| formula | case | functional | remark | result |
|---|---|---|---|---|
| Ge–Si bond oxidation by aqueous H2O2/HF in the GeH(OH)2-SiH3 cluster model of SiGe | stepwise oxidation mechanism, with 3 additional explicit waters, etchant as a preformed complex at 1 M | ωB97M-V/SMD//B3LYP-D4 | this method missed its lab check | electronic energy of the pre-reaction complex with respect to the separated reactants -45.6 kJ/mol; electronic energy of the first transition state relative to the separated reactants (Si-F forms, Ge-Si breaks and 4 H transfers) -4.1 kJ/mol; electronic energy of the first intermediate relative to the separated reactants (with the bond broken and nothing in its place) -62.3 kJ/mol; electronic energy of the second intermediate relative to the separated reactants (with the bond broken and nothing in its place) -71.1 kJ/mol; ΔE(TS3) vs. separated reactants (2 H transfers) -44.7 kJ/mol; electronic energy of the third intermediate relative to the separated reactants (with the bond broken and nothing in its place) -73.4 kJ/mol |
| aqueous-phase Si–N bond cleavage of Si(SiH3)2(NH2)–NHSiH3 (Si-rich nitride cluster) by HF2⁻ ion | 1 M etchant, 3 more waters treated explicitly, associative channel | ωB97M-V/SMD//B3LYP-D4 | this method missed its lab check | electronic energy of the pre-reaction complex with respect to the separated reactants -43.4 kJ/mol; electronic energy of the first transition state (Si-F bond formation) relative to the separated reactants -41.9 kJ/mol; electronic energy of intermediate 1 (adduct) referenced to the infinitely separated reactants -98.2 kJ/mol; E_elec of the Si–F bond-forming transition state TS2 relative to the sum of the isolated reactant energies -49.7 kJ/mol; electronic energy ΔE of intermediate 2 (adduct) referenced to the free reactants -86.1 kJ/mol; ΔE(TS3, H transfer) relative to isolated reactants -57.8 kJ/mol |
| acid hydrolysis reaction of SiF3-OSn(OH)3 with H3O⁺ (aqueous Si–O cleavage, Sn silicate cluster model) | 1 M etchant, 3 more waters treated explicitly, associative channel | ωB97M-V/SMD//B3LYP-D4 | this method missed its lab check; includes the metal's uptake of water; the metal may hold too few waters; forms with a further bridge, which can be much lower, were left out | electronic energy of the pre-reaction complex with respect to the separated reactants -124.3 kJ/mol; electronic energy of the first transition structure (Si–O formation accompanied by H transfer) measured from the reactants at infinite separation -90.8 kJ/mol; electronic energy of intermediate 1 (adduct) referenced to the infinitely separated reactants -116.5 kJ/mol; electronic energy ΔE of intermediate 2 (adduct) referenced to the free reactants -112.4 kJ/mol; electronic energy of TS3 (Si-O bond cleavage) relative to the separated reactants -92.5 kJ/mol; electronic energy of the exit-channel complex relative to the separated-reactant asymptote -113.4 kJ/mol |
| the aqueous cleavage of the Ge-O bond of Ge(GeH3)3-OGeH3 (a cluster model of germanium's native oxide) by HCl | 3 further explicit waters, etchant at 1 mol/L, its parts already together, associative path | ωB97M-V/SMD//B3LYP-D4 | this method missed its lab check | electronic energy of the pre-reaction complex with respect to the separated reactants -51.7 kJ/mol; electronic energy of the intermediate (IM, adduct) relative to the separated-reactant asymptote -70.1 kJ/mol; electronic energy of the exit-channel complex relative to the separated-reactant asymptote -73.5 kJ/mol |